Calculated properties

gas-phase dissociation Ni(CO)2(NCMe)⁺ (rearranged) → Ni(CO)(NCMe)⁺ + CO, NCMe: acetonitrile
functional: ωB97M-V//ωB97X-D3(BJ)
remark: not checked against measurements; unsure, as CCSD(T) disagrees; the double hybrid and the other functionals disagree
dissociation energy D_0: 0.83 eV

the gas-phase dissociation Co(CO)(NO)(py)⁺ → Co(CO)(py) + NO⁺, py: pyridine
functional: ωB97M-V//ωB97X-D3(BJ)
remark: not checked against measurements; spin-contaminated
dissociation energy D_0: 4.73 eV

gas-phase dissociation Pd(NH2)(hfac)⁺ → Pd(NH2)⁺ + hfac, hfac: hexafluoroacetylacetonato
functional: ωB97M-V//ωB97X-D3(BJ)
remark: not checked against measurements
dissociation energy D_0: 2.37 eV

gas-phase dissociation AlMe2(NC4H8)⁺ → AlMe2 + NC4H8⁺ (rearranged), ligand: pyrrolidino
functional: ωB97M-V//ωB97X-D3(BJ)
remark: not checked against measurements
dissociation energy D_0: 1.88 eV

gas-phase dissociation Te(OH)(OtBu)⁻ → Te(OtBu)⁻ + OH
functional: ωB97M-V//ωB97X-D3(BJ)
remark: not checked against measurements
dissociation energy D_0: 2.06 eV

gas-phase dissociation MgCp(OSiMe3)⁻ → Mg(OSiMe3) + Cp⁻
functional: ωB97M-V//ωB97X-D3(BJ)
remark: not checked against measurements
dissociation energy D_0: 1.92 eV

gas-phase dissociation IrCp(CO)(thf)⁻ (in loosely held pieces) → Ir(CO)(thf)⁻ + Cp, thf: tetrahydrofuran
functional: ωB97M-V//ωB97X-D3(BJ)
remark: not checked against measurements
dissociation energy D_0: 3.36 eV

the gas-phase dissociation Hf(iPr)(NMe2)3⁺ → Hf(iPr)(NMe2)2 + NMe2⁺ (rearranged)
functional: ωB97M-V//ωB97X-D3(BJ)
remark: not checked against measurements
dissociation energy D_0: 3.12 eV

gas-phase dissociation Pt(OH)(dmap)⁺ → Pt(OH)⁺ + dmap, dmap: 1-dimethylamino-2-propoxo
functional: ωB97M-V//ωB97X-D3(BJ)
remark: not checked against measurements
dissociation energy D_0: 5.90 eV

gas-phase dissociation W(CO)5(py)⁻ → W(CO)4(py)⁻ + CO, py: pyridine
functional: ωB97M-V//ωB97X-D3(BJ)
remark: not checked against measurements
dissociation energy D_0: 1.02 eV

gas-phase dissociation Mg(NMe2)⁺ → Mg + NMe2⁺ (rearranged)
functional: ωB97M-V//ωB97X-D3(BJ)
remark: not checked against measurements; a ground state's spin is unsure; the ion is at best metastable
dissociation energy D_0: -0.06 eV